trigonal Al₂Si₂Y in P-3m1 by isotropic Eliashberg theory in PBEsol → superconducting critical temperature T_c from the isotropic Eliashberg equations 0.0 K
hexagonal cesium graphite in P6/mmm by isotropic Eliashberg theory in r2SCAN → superconducting critical temperature T_c from the isotropic Eliashberg equations 0.2 K
NiAs-type palladium antimonide by isotropic Eliashberg theory in PBEsol → superconducting critical temperature T_c from the isotropic Eliashberg equations 0.7 K [experiment: superconducting temperature 1.5 K (B8_1)]
trigonal Hf₃PdRu₂ in P-3m1 by isotropic Eliashberg theory in r2SCAN → superconducting critical temperature T_c from the isotropic Eliashberg equations 0.8 K
orthorhombic Al₃Zr₂ in Fdd2 by isotropic Eliashberg theory in r2SCAN → superconducting critical temperature T_c from the isotropic Eliashberg equations 0.0 K
cubic Nb₃Ru₄Sc in Im-3m by isotropic Eliashberg theory in PBEsol → superconducting critical temperature T_c from the isotropic Eliashberg equations 19.6 K
tetragonal AlInLa₆ in P4/mmm by isotropic Eliashberg theory in PBEsol → superconducting critical temperature T_c from the isotropic Eliashberg equations 10.6 K
cubic Cu₃Se₄Zr in P-43m by isotropic Eliashberg theory in PBEsol → superconducting critical temperature T_c from the isotropic Eliashberg equations 0.1 K
cubic InPo in Fm-3m by isotropic Eliashberg theory in PBEsol → superconducting critical temperature T_c from the isotropic Eliashberg equations 1.6 K
rhombohedral Se₃Tl₅ in R-3m by isotropic Eliashberg theory in PBEsol → superconducting critical temperature T_c from the isotropic Eliashberg equations 0.8 K
Li2ZnB2 in R-3m by isotropic Eliashberg theory in PBEsol → superconducting critical temperature T_c from the isotropic Eliashberg equations 9.5 K
Li3Pb in Fm-3m by isotropic Eliashberg theory in PBEsol → superconducting critical temperature T_c from the isotropic Eliashberg equations 0.5 K